r2SCAN run on InGaZnO4 in the amorphous state, O atom (bonded to 2 In and 2 Zn; 3.17 Å from the defect) at an O vacancy holding one H (charge +1; as H on metal; the missing O was bonded to 1 In and 2 Zn; nearest metals Zn at 2.0 Å, In at 2.1 Å, Zn at 2.3 Å, Ga at 2.8 Å and Ga at 3.0 Å) (remark: such values missed their lab check; a learned potential made the glass) finished: quadrupole coupling C_Q of ¹⁷O = 3.31 MHz, field-gradient asymmetry η = 0.24